Simulation summary

Ba2SnPbO6 (Fm-3m) by r2SCAN → lowest q = 0 optical phonon frequency ν_opt (minus sign if imaginary) -103.9 cm-1
Al6Ga2P7N (Cm), +4.5% shear strain between [001] and [010] by PW91 (remark: doubtful: it includes the strain energy of another functional's geometry) → ΔE vs. the undeformed cell 5.063 meV per atom
TaNbCN (Cm), Cm order with 62% unlike pairs by PW91 (remark: doubtful: it includes the strain energy of another functional's geometry) → energy per atom referenced to the Cm-ordered phase with 75% unlike pairs -0.682 meV per atom
Hf5Nb3N8 (P2/m) by PBE → density of states N(E) averaged over approximately E_F ± 0.4 eV 0.319 states/eV per atom